DFT results

alpha-aluminium oxide, N$_{\mathrm{i}}$ diffusion, path: the lowest for long-range travel, charge +3 / DFT (r2SCAN) (remark: depends on the cell's size; not checked against measurements) / lowest principal value of the saddle's elastic dipole less the ground state's orientation average (positive if it expands the crystal) -8.4 eV / middle principal value of the saddle's elastic dipole less the ground state's orientation average (positive if it expands the crystal) 8.8 eV / highest principal value of the saddle's elastic dipole less the ground state's orientation average (positive if it expands the crystal) 25.2 eV
aluminium nitride (AlN), Al-vacancy-assisted migration of Al-site Ca, path: the lowest for long-range travel within one plane, charge -4 / hybrid DFT (HSE06) (remark: the pair may not be bound; not checked against measurements) / lowest principal value of the saddle's elastic dipole less the ground state's orientation average (positive if it expands the crystal) -12.8 eV / middle principal value of the saddle's elastic dipole less the ground state's orientation average (positive if it expands the crystal) 0.5 eV / highest principal value of the saddle's elastic dipole less the ground state's orientation average (positive if it expands the crystal) 6.1 eV
cubic indium sesquioxide, Si$_{\mathrm{i}}$ diffusion, path: the lowest for long-range travel, charge +4 / hybrid DFT (HSE06) (remark: not checked against measurements) / lowest principal value of the saddle's elastic dipole less the ground state's orientation average (positive if it expands the crystal) -18.7 eV / middle principal value of the saddle's elastic dipole less the ground state's orientation average (positive if it expands the crystal) -1.8 eV / highest principal value of the saddle's elastic dipole less the ground state's orientation average (positive if it expands the crystal) -0.3 eV
4H-carborundum, Si-vacancy-assisted migration of Si-site Se, path: the lowest for long-range travel within one plane, charge -2 / DFT (r2SCAN) (remark: a rival form or path lies close; not checked against measurements) / lowest principal value of the saddle's elastic dipole less the ground state's orientation average (positive if it expands the crystal) -3.3 eV / middle principal value of the saddle's elastic dipole less the ground state's orientation average (positive if it expands the crystal) 1.0 eV / highest principal value of the saddle's elastic dipole less the ground state's orientation average (positive if it expands the crystal) 15.2 eV
HfO2 (Pca21), Ca migration by the interstitial mechanism, path: the lowest for long-range travel along one line, charge +2 / DFT-PBEsol (remark: depends on the cell's size; a rival form or path lies close; not checked against measurements) / lowest principal value of the saddle's elastic dipole less the ground state's orientation average (positive if it expands the crystal) -10.9 eV / middle principal value of the saddle's elastic dipole less the ground state's orientation average (positive if it expands the crystal) 3.5 eV / highest principal value of the saddle's elastic dipole less the ground state's orientation average (positive if it expands the crystal) 25.0 eV
zinc monoxide (ZnO), Zn-vacancy-assisted migration of Zn-site Ca, path: the lowest for long-range travel within one plane, charge -2 / DFT (r2SCAN) (remark: a rival form or path lies close; not checked against measurements) / lowest principal value of the saddle's elastic dipole less the ground state's orientation average (positive if it expands the crystal) -3.5 eV / middle principal value of the saddle's elastic dipole less the ground state's orientation average (positive if it expands the crystal) -1.6 eV / highest principal value of the saddle's elastic dipole less the ground state's orientation average (positive if it expands the crystal) 8.5 eV